Simulation summary

At the RPBE level, Co replacing Ir at the coincidence interface of IrAl(110) with O-terminated α-quartz SiO₂(0001) (1 solute per 1.27 nm², 10:6 surface unit cell match, twist angle 0°, SiO₂ strain 1.4% and -0.6%) (remark: not checked against measurements; an idealized interface, with no sites tried inside the SiO2; the partner has distorted) shows an E_seg at the most stable segregation site, relative to a substitutional site in bulk IrAl (negative if bound) of -0.84 eV.